In_Hf point defect close to the interface of amorphous HfO₂ on amorphous InGaZnO₄, at a depth of 1.5 Å in amorphous HfO₂ from interface 1, 6-fold coordinated by O by r2SCAN (remark: one site in one model; a metastable level in HSE06; the same calculation in HSE06 missed its lab check) -> defect level (0/-1) above E_V of a-InGaZnO₄ 0.49 eV
Ga_i near the amorphous SiO₂/amorphous InGaZnO₄ interface, model 2, interface 2, 0.9 Å into a-InGaZnO₄, charge +3: bonded to 5 O, charge +1: bonded to 3 O + 1 Si by TASK (remark: one site in one model; one charge is only metastable; not converged with the cell's size; an unsure charge correction; its depth differs with its charge; the same calculation in HSE06 missed its lab check) -> defect level (+3/+2) above E_V of a-InGaZnO₄ 4.33 eV
vacant Ga site holding 3 added H near the interface between amorphous Al₂O₃ and the amorphous InGaZnO₄ beneath it, distance from interface 1 into the amorphous InGaZnO₄: 2.2 Å by HSE06 (remark: one site in one model; a metastable level; the glass itself may hold the carrier; includes a wider rearrangement of the stack; this method missed its lab check) -> defect level (+2/+1) above E_V of a-InGaZnO₄ 2.19 eV